Relaxed structures from a DFT study of the reaction Zn(CH3)2(g) → ZnCH3* + CH3* (dissociative adsorption) at two atoms of one trimer (bare As and bare As) on clean GaAs(111)B-2×2

They can include metastable forms and reference structures, such as a clean host or a free molecule. Learned potentials proposed many of the starting structures, and made any amorphous part.

A slab (As48C2Ga36H24Zn), relaxed in r2SCAN+rVV10 with the first 45 atoms held:
111
Lattice="13.834 0 0 6.917 11.9806 0 0 0 30" pbc="T T F"
H 3.171 0.087 6
H 5.406 1.204 6
H 12.173 2.704 6
H 10.088 4.08 6
H 12.323 5.197 6
H 5.256 6.697 6
H 17.005 8.073 6
H 5.406 9.191 6
H 12.173 10.691 6
As 4.611 0 6.51
As 11.528 3.994 6.51
As 4.611 7.987 6.51
H 11.528 0 7.4
H 1.153 1.997 7.4
H 8.07 1.997 7.4
H 4.611 3.994 7.4
H 8.07 5.99 7.4
H 14.987 5.99 7.4
H 11.528 7.987 7.4
H 8.07 9.984 7.4
H 14.987 9.984 7.4
Ga 4.611 0 8.97
Ga 11.528 0 8.97
Ga 1.153 1.997 8.97
Ga 8.07 1.997 8.97
Ga 4.611 3.994 8.97
Ga 11.528 3.994 8.97
Ga 8.07 5.99 8.97
Ga 14.987 5.99 8.97
Ga 4.611 7.987 8.97
Ga 11.528 7.987 8.97
Ga 8.07 9.984 8.97
Ga 14.987 9.984 8.97
As 0 0 9.785
As 6.917 0 9.785
As 3.458 1.997 9.785
As 10.375 1.997 9.785
As 6.917 3.994 9.785
As 13.834 3.994 9.785
As 3.459 5.99 9.785
As 10.376 5.99 9.785
As 6.917 7.987 9.785
As 13.834 7.987 9.785
As 10.376 9.984 9.785
As 17.293 9.984 9.785
Ga 13.783 0.001 12.199
Ga 3.499 2.019 12.223
Ga 10.417 1.976 12.224
Ga 6.865 3.994 12.199
Ga 3.5 5.97 12.225
Ga 10.419 6.012 12.225
Ga 13.783 7.986 12.2
Ga 10.418 9.963 12.224
Ga 17.334 10.005 12.224
Ga 6.896 -0.001 12.27
Ga 13.814 3.995 12.27
Ga 6.897 7.987 12.27
As 2.3 0 12.835
As 9.217 3.995 12.834
As 16.134 7.987 12.838
As 9.23 0 13.078
As 5.769 2.005 13.126
As 12.688 1.989 13.128
As 2.313 3.994 13.078
As 5.771 5.982 13.13
As 12.688 5.998 13.134
As 9.231 7.987 13.077
As 5.771 9.992 13.127
As 12.688 9.974 13.13
Ga 2.306 0.001 15.192
Ga 9.221 3.995 15.19
Ga 16.139 7.988 15.195
Ga 12.593 1.841 15.609
Ga 5.67 2.153 15.607
Ga 2.486 3.996 15.58
Ga 5.672 5.836 15.614
Ga 12.593 6.145 15.619
Ga 9.405 7.988 15.578
Ga 12.593 9.826 15.614
Ga 19.511 10.138 15.608
Ga 16.321 11.977 15.58
As 1.198 1.926 16.182
As 8.109 2.066 16.169
As 11.439 3.99 16.192
As 8.113 5.921 16.179
As 15.034 6.062 16.187
As 18.362 7.989 16.188
As 15.031 9.912 16.187
As 8.115 10.056 16.18
As 11.445 11.978 16.184
As 4.602 3.992 16.765
As 11.517 7.987 16.767
As 18.439 11.979 16.757
As 1.595 1.242 18.501
As 8.475 2.765 18.487
As 10.643 3.992 18.508
As 8.5 5.252 18.503
As 15.439 6.745 18.506
As 17.584 7.998 18.508
As 15.432 9.233 18.508
As 8.507 10.736 18.5
As 10.66 11.977 18.501
H 10.64 0.151 19.752
C 10.173 0.187 20.74
H 16.19 11.548 20.705
Zn 9.721 1.983 21.245
H 17.779 11.709 21.455
H 8.272 4.033 21.624
H 9.974 4.498 21.611
C 9.273 3.725 21.936
H 9.284 3.708 23.029

A slab (As48C2Ga36H24Zn), relaxed in r2SCAN+rVV10 with the first 45 atoms held:
111
Lattice="13.834 0 0 6.917 11.9806 0 0 0 30" pbc="T T F"
H 3.171 0.087 6
H 5.406 1.204 6
H 12.173 2.704 6
H 10.088 4.08 6
H 12.323 5.197 6
H 5.256 6.697 6
H 17.005 8.073 6
H 5.406 9.191 6
H 12.173 10.691 6
As 4.611 0 6.51
As 11.528 3.994 6.51
As 4.611 7.987 6.51
H 11.528 0 7.4
H 1.153 1.997 7.4
H 8.07 1.997 7.4
H 4.611 3.994 7.4
H 8.07 5.99 7.4
H 14.987 5.99 7.4
H 11.528 7.987 7.4
H 8.07 9.984 7.4
H 14.987 9.984 7.4
Ga 4.611 0 8.97
Ga 11.528 0 8.97
Ga 1.153 1.997 8.97
Ga 8.07 1.997 8.97
Ga 4.611 3.994 8.97
Ga 11.528 3.994 8.97
Ga 8.07 5.99 8.97
Ga 14.987 5.99 8.97
Ga 4.611 7.987 8.97
Ga 11.528 7.987 8.97
Ga 8.07 9.984 8.97
Ga 14.987 9.984 8.97
As 0 0 9.785
As 6.917 0 9.785
As 3.458 1.997 9.785
As 10.375 1.997 9.785
As 6.917 3.994 9.785
As 13.834 3.994 9.785
As 3.459 5.99 9.785
As 10.376 5.99 9.785
As 6.917 7.987 9.785
As 13.834 7.987 9.785
As 10.376 9.984 9.785
As 17.293 9.984 9.785
Ga 13.775 0.001 12.201
Ga 3.496 2.021 12.22
Ga 10.403 1.997 12.236
Ga 6.869 4.001 12.206
Ga 3.514 5.968 12.228
Ga 10.408 6.001 12.23
Ga 13.775 7.977 12.202
Ga 10.423 9.978 12.208
Ga 17.333 9.995 12.218
Ga 6.896 0.005 12.26
Ga 13.815 4 12.272
Ga 6.9 7.98 12.263
As 2.294 0.005 12.83
As 16.13 7.978 12.832
As 9.201 4.001 12.922
As 9.242 8.007 13.027
As 5.766 2.006 13.117
As 12.681 1.998 13.13
As 2.316 3.995 13.077
As 5.77 9.983 13.118
As 12.693 9.982 13.105
As 16.151 11.973 13.053
As 5.779 5.984 13.154
As 12.675 5.988 13.15
Ga 2.294 -0.001 15.185
Ga 16.13 7.968 15.188
Ga 9.189 4.015 15.307
Ga 9.391 7.981 15.505
Ga 16.324 11.933 15.538
Ga 12.592 1.825 15.611
Ga 5.662 2.131 15.595
Ga 2.502 3.986 15.576
Ga 12.559 6.15 15.647
Ga 12.577 9.804 15.574
Ga 19.525 10.102 15.593
Ga 5.704 5.836 15.656
As 1.195 1.926 16.184
As 8.093 1.974 16.171
As 15.018 6.037 16.171
As 18.347 7.971 16.19
As 15.016 9.89 16.168
As 8.119 10.045 16.161
As 11.435 11.964 16.168
As 11.437 3.962 16.291
As 8.122 6.012 16.269
As 18.448 11.945 16.716
As 4.611 3.975 16.769
As 11.486 8.006 16.76
As 1.591 1.222 18.495
As 10.158 4.109 18.455
As 15.422 6.712 18.486
As 17.56 7.977 18.505
As 15.392 9.191 18.485
As 8.509 10.71 18.481
As 10.656 11.957 18.486
As 8.262 2.493 18.551
As 8.932 6.121 18.565
H 9.878 0.451 18.777
H 8.2 0.081 19.249
C 8.999 0.823 19.301
Zn 12.004 3.932 19.887
H 9.231 1.012 20.35
H 14.459 4.031 20.345
C 13.58 3.841 20.963
H 13.675 2.853 21.415
H 13.532 4.595 21.751

A slab (As48C2Ga36H24Zn), relaxed in r2SCAN+rVV10 with the first 45 atoms held:
111
Lattice="13.834 0 0 6.917 11.9806 0 0 0 30" pbc="T T F"
H 3.171 0.087 6
H 5.406 1.204 6
H 12.173 2.704 6
H 10.088 4.08 6
H 12.323 5.197 6
H 5.256 6.697 6
H 17.005 8.073 6
H 5.406 9.191 6
H 12.173 10.691 6
As 4.611 0 6.51
As 11.528 3.994 6.51
As 4.611 7.987 6.51
H 11.528 0 7.4
H 1.153 1.997 7.4
H 8.07 1.997 7.4
H 4.611 3.994 7.4
H 8.07 5.99 7.4
H 14.987 5.99 7.4
H 11.528 7.987 7.4
H 8.07 9.984 7.4
H 14.987 9.984 7.4
Ga 4.611 0 8.97
Ga 11.528 0 8.97
Ga 1.153 1.997 8.97
Ga 8.07 1.997 8.97
Ga 4.611 3.994 8.97
Ga 11.528 3.994 8.97
Ga 8.07 5.99 8.97
Ga 14.987 5.99 8.97
Ga 4.611 7.987 8.97
Ga 11.528 7.987 8.97
Ga 8.07 9.984 8.97
Ga 14.987 9.984 8.97
As 0 0 9.785
As 6.917 0 9.785
As 3.458 1.997 9.785
As 10.375 1.997 9.785
As 6.917 3.994 9.785
As 13.834 3.994 9.785
As 3.459 5.99 9.785
As 10.376 5.99 9.785
As 6.917 7.987 9.785
As 13.834 7.987 9.785
As 10.376 9.984 9.785
As 17.293 9.984 9.785
Ga 13.783 0 12.199
Ga 3.5 2.019 12.224
Ga 10.416 1.976 12.224
Ga 6.864 3.995 12.2
Ga 3.501 5.97 12.225
Ga 10.418 6.012 12.224
Ga 13.783 7.988 12.199
Ga 10.418 9.963 12.224
Ga 17.334 10.006 12.224
Ga 6.896 0 12.27
Ga 13.815 3.995 12.269
Ga 6.897 7.986 12.27
As 2.3 0 12.835
As 9.216 3.995 12.834
As 16.135 7.988 12.837
As 9.23 0.001 13.079
As 5.771 2.005 13.129
As 12.688 1.989 13.126
As 2.314 3.994 13.078
As 5.771 5.982 13.133
As 12.688 5.999 13.129
As 9.231 7.988 13.077
As 5.771 9.992 13.128
As 12.688 9.975 13.129
Ga 2.308 0 15.192
Ga 9.221 3.995 15.191
Ga 16.141 7.989 15.195
Ga 12.595 1.84 15.605
Ga 5.671 2.153 15.613
Ga 2.486 3.994 15.579
Ga 5.672 5.836 15.618
Ga 12.593 6.145 15.611
Ga 9.405 7.989 15.577
Ga 12.593 9.827 15.612
Ga 19.51 10.136 15.61
Ga 16.322 11.977 15.581
As 1.198 1.925 16.18
As 8.113 2.067 16.178
As 11.443 3.991 16.182
As 8.115 5.921 16.181
As 15.031 6.062 16.18
As 18.359 7.988 16.196
As 15.029 9.912 16.184
As 8.115 10.055 16.18
As 11.445 11.979 16.188
As 11.524 0 16.755
As 4.601 3.992 16.767
As 11.52 7.985 16.764
As 1.591 1.242 18.5
As 8.497 2.773 18.495
As 10.667 4.002 18.501
As 8.521 5.258 18.505
As 15.42 6.74 18.5
As 17.567 7.996 18.515
As 15.416 9.229 18.506
As 8.505 10.736 18.5
As 10.657 11.978 18.505
H 10.612 0.138 19.741
C 10.125 0.172 20.72
H 16.121 11.566 20.653
Zn 9.722 1.975 21.244
H 17.698 11.657 21.441
H 10.001 4.491 21.588
H 8.301 4.029 21.709
C 9.32 3.72 21.958
H 9.404 3.704 23.048
